DFT results

When the etch reaction GaF3(s) + DME(g) → GaF3(DME)(g) (DME = 1,2-dimethoxyethane) of periodic bulk crystal of GaF3 [R-3c] is calculated with RPBE//r2SCAN+rVV10 (remark: only r2SCAN+rVV10 has a lab check's verdict), the overall energy of reaction per atom etched is 0.46 eV. We ran RPBE//r2SCAN+rVV10 on the reaction Pb* + 2 F* + SiBr4(g) → Pb vacancy + PbFBr(g) + SiFBr3(g) at a top Pb atom (originally bonded to 7 F) on β-PbF2(111) (1.35 nm² cell) (remark: r2SCAN+rVV10 missed its lab check on which materials etch; may include a rearrangement of the surface; the vacancy's form may be peculiar to r2SCAN+rVV10) and found that its overall energy of reaction per atom etched is 1.93 eV. We ran RPBE//r2SCAN+rVV10 on the reaction Y* + 3 F* + 2 HCOOH(g) → Y vacancy + YF(HCOO)2(g) + 2 HF(g) at a top Y atom (originally bonded to 3 O and 3 F) on fluorinated (111) facet of bixbyite Y2O3 carrying 3.1 F per square nanometre (surface area of 1.94 nm² per cell) (remark: r2SCAN+rVV10 missed its lab check on which materials etch) and found that its overall energy of reaction per atom etched is 5.85 eV. We ran ωB97M-V//r2SCAN+rVV10 on the etch reaction MgF2(s) + 2 H(Me2amd)(g) → Mg(Me2amd)2(g) + 2 HF(g) (Me2amd = N,N'-dimethylacetamidinate) of bulk MgF2 [P42/mnm] (remark: only r2SCAN+rVV10 has a lab check's verdict) and found that its overall energy of reaction per atom etched is 4.41 eV. We ran RPBE//r2SCAN+rVV10 on the etch reaction BaF2(s) + 2 HNMe2(g) → Ba(NMe2)2(g) + 2 HF(g) of periodic bulk crystal of BaF2 [Fm-3m] (remark: only r2SCAN+rVV10 has a lab check's verdict) and found that its overall energy of reaction per atom etched is 6.21 eV. When the reaction Sn* + 4 F* + 4 Zn(C2H5)2(g) → Sn vacancy + Sn(C2H5)4(g) + 4 ZnF(C2H5)(g) at a top Sn atom (originally bonded to 6 F) on (001) facet of SnF4 (surface area of 1.65 nm² per cell) is calculated with rev-vdW-DF2//r2SCAN+rVV10 (remark: r2SCAN+rVV10 missed its lab check on which materials etch), the overall energy of reaction per atom etched is 1.35 eV. We ran RPBE//r2SCAN+rVV10 on the reaction Zr* + 4 F* + HI(g) → ZrF3I(g) + HF(g) at the added Zr atom (originally bonded to 6 F) on β-ZrF4(100) with one added ZrF4 unit (surface area of 1.54 nm² per cell) (remark: r2SCAN+rVV10 missed its lab check on which materials etch) and found that its overall energy of reaction per atom etched is 0.15 eV. When the reaction Al* + 3 F* + 2 pyridine(g) → Al vacancy + AlF3(py)2(g) (py = pyridine) at a top Al atom (originally bonded to 5 F) on (11-20) surface of α-AlF3 (surface area of 1.39 nm² per cell) is calculated with rev-vdW-DF2//r2SCAN+rVV10 (remark: not checked against measurements), the overall energy of reaction per atom etched is 0.92 eV. We ran r2SCAN+rVV10 on the reaction Cr* + 3 F* + 2 Ga(NMe2)3(g) → Cr vacancy + CrF(NMe2)2(g) + 2 GaF(NMe2)2(g) at a top Cr atom (originally bonded to 5 F) on 5-fold site on the CrF3(01-12) surface (surface area of 1.27 nm² per cell) (remark: this method missed its lab check on which materials etch; includes a rearrangement of the surface) and found that its overall energy of reaction per atom etched is 5.66 eV. We ran r2SCAN+rVV10 on the etch reaction ZnCl2(s) + HI(g) → ZnClI(g) + HCl(g) of periodic bulk crystal of ZnCl2 [Pna21] and found that its overall energy of reaction per atom etched is 1.35 eV. We ran rev-vdW-DF2//r2SCAN+rVV10 on the etch reaction MnCl2(s) + N2H4(g) → MnCl2(N2H4)(g) of periodic bulk crystal of MnCl2 [R-3m] (remark: only r2SCAN+rVV10 has a lab check's verdict) and found that its overall energy of reaction per atom etched is 0.85 eV. We ran RPBE//r2SCAN+rVV10 on the reaction Y* + 3 F* + 3 Al(CH3)3(g) → Y(CH3)3(g) + 3 AlF(CH3)2(g) at the added Y atom (originally bonded to 6 F) on YF3(010) with an extra YF3 formula unit (surface area of 1.66 nm² per cell) (remark: r2SCAN+rVV10 missed its lab check on which materials etch) and found that its overall energy of reaction per atom etched is 3.80 eV. We ran RPBE//r2SCAN+rVV10 on the reaction Hf* + 4 F* + 4 C2H6(g) → Hf(C2H5)4(g) + 4 HF(g) at the added Hf atom (originally bonded to 6 F) on HfF4(100) with an extra HfF4 formula unit (surface area of 1.52 nm² per cell) (remark: r2SCAN+rVV10 missed its lab check on which materials etch) and found that its overall energy of reaction per atom etched is 10.02 eV. When the etch reaction SrF2(s) + 2 HBr(g) → SrBr2(g) + 2 HF(g) of periodic bulk crystal of SrF2 [Fm-3m] is calculated with r2SCAN+rVV10, the overall energy of reaction per atom etched is 3.82 eV. When the etch reaction CoF2(s) + 2 Hacac(g) → Co(acac)2(g) + 2 HF(g) of periodic bulk crystal of CoF2 [P42/mnm] is calculated with r2SCAN+rVV10 (remark: another spin state is close in energy), the overall energy of reaction per atom etched is 1.62 eV. We ran RPBE//r2SCAN+rVV10 on the reaction Pd* + 2 Cl* + THF(g) → Pd vacancy + PdCl2(THF)(g) at a top Pd atom (originally bonded to 4 Cl) on (110) surface of α-PdCl2 (surface area of 1.55 nm² per cell) (remark: not checked against measurements) and found that its overall energy of reaction per atom etched is 1.64 eV.